compound; space group; method; result; measured
Al₂PbTe₄; Pccn; r²SCAN; "ρ 5.34 g/cm^3; energy relative to the most stable decomposition products 13 meV atom⁻¹; cohesive energy 3.26 eV/atom"; -
Bi₄Ba₃O₁₂; Im3̄; PBEsol; "ρ 7.67 g/cm^3; energy relative to the most stable decomposition products 21 meV atom⁻¹; D(EF) 0.09 per eV per atom"; -
Sn₂GeAs₂; R3̄m; vdW-DF3-opt2; "ρ 6.37 g/cm^3; energy relative to the most stable decomposition products 70 meV atom⁻¹; D(EF) 0.31 per eV per atom"; -
V6O13; C2/m; r2SCAN+U; "ρ 3.92 g/cm^3; energy relative to the most stable decomposition products -3 meV atom⁻¹; D(EF) 0.10 per eV per atom"; density 3.91 g/cm³
Mg₇Dy; Cmcm; r²SCAN; "ρ 2.88 g/cm^3; D(EF) 0.59 per eV per atom"; -
NiMgB₈O₁₄; Amm2; r2SCAN+U; "ρ 3.63 g/cm^3; energy relative to the most stable decomposition products 14 meV atom⁻¹"; -
SiPS; Pnma; r²SCAN; "ρ 2.34 g/cm^3; energy relative to the most stable decomposition products 87 meV atom⁻¹; cohesive energy 4.04 eV/atom"; -
Cd₂Mg₄YbDy; P4̄m2; r²SCAN; "ρ 5.84 g/cm^3; energy relative to the most stable decomposition products 9 meV atom⁻¹; D(EF) 0.37 per eV per atom"; -
Sr2Hg3CdO6; P63/mcm; SCAN; ρ 7.30 g/cm^3; -
Ga₃P₂Se; P3̄m1; r2SCAN+rVV10; "ρ 4.46 g/cm^3; energy relative to the most stable decomposition products 42 meV atom⁻¹; cohesive energy 3.67 eV/atom"; -
Hg2SbAs; Pca21; r2SCAN+rVV10; "ρ 9.27 g/cm^3; cohesive energy 1.79 eV/atom; D(EF) 0.037 per eV per atom"; -
HgMg₂; P6₂22; r²SCAN; "ρ 6.56 g/cm^3; energy relative to the most stable decomposition products 82 meV atom⁻¹; cohesive energy 1.44 eV/atom; D(EF) 0.39 per eV per atom"; -
SrY2Te8Se2; P-4m2; vdW-DF3-opt2; "ρ 6.12 g/cm^3; energy relative to the most stable decomposition products 85 meV atom⁻¹; D(EF) 0.25 per eV per atom"; -
melilite-type BeCa₂Si₂O₇; -; r²SCAN; "ρ 3.12 g/cm^3; energy relative to the most stable decomposition products -11 meV atom⁻¹; cohesive energy 6.34 eV/atom"; density 3.113 g/cm³ (gugiaite)
CaCoH3; Pm-3m; r²SCAN; "ρ 3.82 g/cm^3; energy relative to the most stable decomposition products 31 meV atom⁻¹"; -
Nb5TcGe4; P4/m; r²SCAN; "ρ 8.67 g/cm^3; energy relative to the most stable decomposition products 91 meV atom⁻¹; cohesive energy 5.80 eV/atom; D(EF) 0.55 per eV per atom"; -
Ti₂MgN₃; Immm; r²SCAN; "ρ 4.69 g/cm^3; energy relative to the most stable decomposition products 5 meV atom⁻¹; cohesive energy 5.94 eV/atom; D(EF) 0.27 per eV per atom"; -
Al₄GeC₄; P6₃mc; r²SCAN; "ρ 3.64 g/cm^3; cohesive energy 5.47 eV/atom"; -
Zr2InN; P63/mmc; r²SCAN; "ρ 7.40 g/cm^3; energy relative to the most stable decomposition products -18 meV atom⁻¹; cohesive energy 5.87 eV/atom; D(EF) 0.40 per eV per atom"; density 7.53 g/cm³ (hexagonal, X-ray density)
AuCa; Cmcm; r²SCAN; "ρ 7.83 g/cm^3; energy relative to the most stable decomposition products -43 meV atom⁻¹; cohesive energy 3.60 eV/atom; D(EF) 0.64 per eV per atom"; -
Ta3Nb3V2Ir8Ge8; Pm; r²SCAN; "ρ 13.67 g/cm^3; energy relative to the most stable decomposition products 161 meV atom⁻¹; cohesive energy 6.37 eV/atom; D(EF) 0.21 per eV per atom"; -
ZnMgSe₂; Pmc2₁; r2SCAN+rVV10; "ρ 4.25 g/cm^3; energy relative to the most stable decomposition products 23 meV atom⁻¹; cohesive energy 3.35 eV/atom"; -
W4Re3Ru; Im-3m; HSE06; "ρ 19.05 g/cm^3; energy relative to the most stable decomposition products 148 meV atom⁻¹"; -
Re₉C; P6̄m2; r²SCAN; "ρ 20.37 g/cm^3; cohesive energy 7.56 eV/atom; D(EF) 0.682 per eV per atom"; -
Ir₃Mg₂Ge₅; I4̄3m; r²SCAN; "ρ 9.80 g/cm^3; energy relative to the most stable decomposition products 19 meV atom⁻¹; cohesive energy 4.80 eV/atom; D(EF) 0.22 per eV per atom"; -
BiHgSrNa; Amm2; r2SCAN+rVV10; "ρ 6.56 g/cm^3; energy relative to the most stable decomposition products 110 meV atom⁻¹; cohesive energy 2.19 eV/atom; D(EF) 0.25 per eV per atom"; -
Li3InBi2; I-42d; r2SCAN+rVV10; "ρ 5.97 g/cm^3; energy relative to the most stable decomposition products -17 meV atom⁻¹; cohesive energy 2.54 eV/atom"; -
AgRhS2; R-3m; r²SCAN; "ρ 5.91 g/cm^3; energy relative to the most stable decomposition products -27 meV atom⁻¹; cohesive energy 4.02 eV/atom"; -
LiSc3As2TeS; R3m; r²SCAN; "ρ 4.44 g/cm^3; cohesive energy 4.69 eV/atom; D(EF) 0.126 per eV per atom"; -
TiFe₅O₉; Cc; r²SCAN; "ρ 5.15 g/cm^3; energy relative to the most stable decomposition products 18 meV atom⁻¹; cohesive energy 5.55 eV/atom"; -
NbAl₂LiN₄; P2/m; r²SCAN; "ρ 4.80 g/cm^3; energy relative to the most stable decomposition products 220 meV atom⁻¹; cohesive energy 5.46 eV/atom; D(EF) 0.04 per eV per atom"; -
In₂GeTe₃; Imm2; r²SCAN; "ρ 6.41 g/cm^3; energy relative to the most stable decomposition products 128 meV atom⁻¹; cohesive energy 2.83 eV/atom; D(EF) 0.31 per eV per atom"; -